When the (11-20) surface of HfZrNi2Sn2 [R3m] (8.5 Å film) is calculated with DFT-LDA, the work function φ is 4.4 eV.

When the (010) surface of Ni2CuAl3 [Cmmm] (18.4 Å film) is calculated with DFT (PBE), the work function φ is 4.6 eV.

We ran DFT (PBE) on the (001) surface of δ′-Ti2N [I41/amd] (4.4 Å film) and found that its work function φ is 3.3 eV.

We ran DFT (PBE) on the δ2-MoN (10-10) surface (7.5 Å thin film) and found that its work function φ is 3.6 eV. In experiments on MoN (phase not stated), the work function is 5.33 eV (capacitor top electrode material).